First-principles data

Compound	Space group	Theory	Remark	Direct-transition absorption onset at α = 1 × 10⁴ cm⁻¹ [eV]	Calculated absorption onset energy minus bandgap [eV]	Direct-transition absorption onset at α = 10 × 10⁴ cm⁻¹ [eV]	Direct contribution to the absorption coefficient at 589 nm [per μm]	Ideal PCE at 0.5 μm absorber thickness (direct transitions only) [%]
Li2TlAlO4	I-42m, tetragonal	r2SCAN shifted to the HSE06 gap	-	3.11	0.17	3.87	0.00	3.2
C12H12N8NiO	P-1, triclinic	r2SCAN+rVV10 shifted to the HSE06 gap	-	5.46	0.31	5.51	0.00	0.0
BaMgHF3	Cmcm, orthorhombic	r2SCAN shifted to the HSE06 gap	-	6.20	0.14	6.21	0.00	0.0
CsSr2PuO5	Immm, orthorhombic	r2SCAN shifted to the HSE06 gap	-	3.33	0.44	5.30	0.00	1.3
C9H6BrNO	P2_1/c, monoclinic	r2SCAN+rVV10 shifted to the HSE06 gap	-	3.95	0.00	3.95	0.00	0.0
ErCrTeO6	P-31c, trigonal	r2SCAN+U shifted to the HSE06 gap	4f levels left out	4.81	0.34	4.98	0.00	0.0
KHg2(SO3)Cl3	Cmc2_1, orthorhombic	r2SCAN+rVV10 shifted to the HSE06 gap	-	4.18	0.26	4.72	0.00	0.0
Rb2MnSe2	Ibam, orthorhombic	r2SCAN+rVV10 shifted to the HSE06 gap	-	3.33	0.20	3.80	0.00	1.9